Calculated properties

[EAM (force field)] FeCo2NiPd (space group P1): energy per atom referenced to the P-1-ordered phase with 80% unlike pairs = 0.969 meV per atom